DFT results

[r²SCAN on HSE06 geometries] diamond-cubic Ge, substitutional iron dopant, at the measured lattice, charge -2, spin 2, about D2d symmetry, nucleus: Ge with 1 Fe at 2.40 Å and 3 Ge at 2.44 to 2.45 Å, 2.4 Å from the atom with the most spin, mean of 4 alike (remark: the isotropic part lacks core polarization): ⁷³Ge isotropic HF parameter a = -4.29 MHz, ⁷³Ge dipolar hyperfine constant T (A∥ = a_iso + 2T) = -0.08 MHz